DFT results

Q: What does r²SCAN+rVV10 with HSE06 band edges give for YOF (0001) (rhombohedral oxyfluoride structure) covered by K (110)?
A: The Schottky barrier to the conduction band is 1.01 eV.

Q: What does r2SCAN give for interfacial Bi occupying the Si site in the C54-TiSi<sub>2</sub>(311)/Si(111) contact (1.3×10¹⁴ cm⁻²) (remark: an idealized interface; this method failed its lab check)?
A: The Schottky barrier height for electrons, φ<sub>Bn</sub> is 0.18 eV and the p-type SBH is 0.60 eV.

Task: estimate the r²SCAN+rVV10 with HSE06 band edges result for Fm-3m PrH2(111) on Fm-3m YN(100) (remark: this method failed a lab check: a barrier's change between two metals on one substrate; 4f levels left out).
Answer: Schottky barrier to the conduction band -0.29 eV and Schottky barrier to the valence band 1.35 eV

Task: estimate the r²SCAN+rVV10 with HSE06 band edges result for AlF<sub>3</sub> (10−10) (rhombohedral trifluoride structure) covered by Sn (100).
Answer: Schottky barrier to the conduction band 1.85 eV

Q: What does r2SCAN give for Pt_Ti at the Ti<sub>5</sub>Si<sub>3</sub>(0001)/Si(111) interface (1.95×10¹⁴ cm⁻²) (remark: another sort of site lies lower; a lone dopant may differ; an idealized interface; this method failed its lab check)?
A: The Schottky barrier height for electrons, φ<sub>Bn</sub> is 0.46 eV and the p-type SBH is 0.32 eV.

Q: What does r²SCAN with HSE06 band edges give for ZrSi<sub>2</sub> on top of Cd<sub>2</sub>SeTe (001) (remark: this method failed a lab check: a barrier's change between two contacts on one III–V crystal; this method failed a lab check: a barrier's change between two nitrides or other such compounds on Si or Ge)?
A: The Schottky barrier to the conduction band is 0.13 eV and the Schottky barrier to the valence band is 0.96 eV.

Task: estimate the r²SCAN with HSE06 band edges result for Cu on top of InGaP<sub>2</sub> (110) (remark: this method failed a lab check: a barrier's change between two contacts on one III–V crystal; this method failed a lab check: a barrier's change between two nitrides or other such compounds on Si or Ge).
Answer: Schottky barrier to the conduction band 0.84 eV and Schottky barrier to the valence band 0.90 eV

Task: estimate the r²SCAN+rVV10 with HSE06 band edges result for a NbTe<sub>4</sub> (110)/Cu<sub>2</sub>CdSnTe<sub>4</sub> (101) Schottky contact (remark: this method failed a lab check: a barrier's change between two metals on one substrate).
Answer: Schottky barrier to the conduction band 0.38 eV and Schottky barrier to the valence band 0.13 eV

Q: What does r²SCAN with HSE06 band edges give for Ni<sub>3</sub>Sb on top of SiGe (110) (remark: this method failed its lab check)?
A: The Schottky barrier to the conduction band is 0.73 eV and the Schottky barrier to the valence band is 0.30 eV.

Task: estimate the r²SCAN+rVV10 with HSE06 band edges result for a SrRuO<sub>3</sub> (010)/Sr<sub>3</sub>P<sub>4</sub> (110) Schottky contact (remark: this method failed a lab check: a barrier's change between two metals on one substrate).
Answer: Schottky barrier to the conduction band 0.96 eV and Schottky barrier to the valence band 0.54 eV

Task: estimate the r²SCAN+rVV10 with HSE06 band edges result for MoSSe monolayer (S side down)/TiN (100) (remark: this method failed a lab check: a barrier's change between two contacts, against spectra).
Answer: Schottky barrier to the conduction band 0.135 eV and Schottky barrier to the valence band 1.812 eV

Q: What does r²SCAN+rVV10 with HSE06 band edges give for a Mo<sub>3</sub>B<sub>2</sub> (201)/Y<sub>3</sub>Al<sub>5</sub>O<sub>12</sub> (110) Schottky contact (remark: this method failed a lab check: a barrier's change between two metals on one substrate)?
A: The Schottky barrier to the conduction band is 1.78 eV and the Schottky barrier to the valence band is 4.47 eV.